Calculated properties

| compound | case | method | height of the oxygen atom over the uppermost atoms of the pristine surface [Å] | closest oxygen–ruthenium contact distance [Å] | net Bader charge of O [e] |
|---|---|---|---|---|---|
| O adsorbed on Ru(10-11) | 1.5 O atoms/nm², most stable site | rev-vdW-DF2 | 1.27 | 2.01 | -0.82 |